Simulation summary

- In₂SnGeBi₂ (Pm): DFT (LDA) (remark: doubtful: it includes the strain energy of another functional's geometry) energy of mixing from InSnBi and InGeBi in the I4mm structure 13.25 meV/atom